DFT results

Formula	Space group	Functional	Number of 5p electrons per barium atom in filled states	Ba 5p-band center vs. E_F (occupied states) [eV]	Number of 5d electrons per gold atom in filled states	Au 5d-band center vs. E_F (occupied states) [eV]
BaAu₂	I4₁/amd	r2SCAN meta-GGA	6.0	-14.11	9.8	-4.47